O diffusion along the (11-22)[1-100] symmetric tilt grain boundary in hcp Ru was studied in RPBE (remark: the same calculation in r2SCAN missed its lab check), where its solute segregation energy from the preferred site in bulk ruthenium (negative for binding) equals -0.59 eV.